First-principles data

A (010) slab of intermetallic CaLa$_3$Co$_4$Al$_8$ in Cmcm was studied in RPBE (remark: on (010), next to Al, Ca, Co and La), where its dissociative adsorption barrier of gas-phase N$_2$ (RPBE) equals 0.39 eV, its RPBE energy barrier for N$_2$ dissociation from the molecularly adsorbed state equals 1.12 eV, its RPBE energy of the N$_2$ dissociation transition state relative to the gas-phase molecule and clean surface equals 0.39 eV and its final-state energy E$_{FS}$ for N$_2$ dissociation (adjacent fragments, RPBE) equals -0.72 eV. Within RPBE, the (101) surface of HfCoP in Pnma (remark: on (101), next to Co and Hf) is found to have a dissociative adsorption barrier of gas-phase N$_2$ (RPBE) of 0.81 eV, a RPBE energy barrier for N$_2$ dissociation from the molecularly adsorbed state of 1.77 eV, a RPBE energy of the N$_2$ dissociation transition state relative to the gas-phase molecule and clean surface of 0.81 eV and a final-state energy E$_{FS}$ for N$_2$ dissociation (adjacent fragments, RPBE) of 0.78 eV. A (010) slab of vanadium gallium boride (V$_2$GaB$_2$) in Cmmm was studied in RPBE (remark: on (010), next to B, Ga and V), where its dissociative adsorption barrier of gas-phase N$_2$ (RPBE) equals 0.77 eV, its RPBE energy barrier for N$_2$ dissociation from the molecularly adsorbed state equals 0.85 eV, its RPBE energy of the N$_2$ dissociation transition state relative to the gas-phase molecule and clean surface equals 0.77 eV and its final-state energy E$_{FS}$ for N$_2$ dissociation (adjacent fragments, RPBE) equals 0.04 eV. The (211) surface of Mo2NiB2 in Immm was studied in RPBE (remark: on (211), next to B, Mo and Ni), where its dissociative adsorption barrier of gas-phase N$_2$ (RPBE) equals 0.79 eV, its RPBE energy barrier for N$_2$ dissociation from the molecularly adsorbed state equals 1.25 eV, its RPBE energy of the N$_2$ dissociation transition state relative to the gas-phase molecule and clean surface equals 0.79 eV and its final-state energy E$_{FS}$ for N$_2$ dissociation (adjacent fragments, RPBE) equals -1.25 eV. A (101) slab of intermetallic LaNiAl in Pnma was studied in RPBE (remark: on (101), next to La and Ni), where its dissociative adsorption barrier of gas-phase N$_2$ (RPBE) equals 0.09 eV, its RPBE energy barrier for N$_2$ dissociation from the molecularly adsorbed state equals 0.82 eV, its RPBE energy of the N$_2$ dissociation transition state relative to the gas-phase molecule and clean surface equals 0.09 eV and its final-state energy E$_{FS}$ for N$_2$ dissociation (adjacent fragments, RPBE) equals -0.82 eV.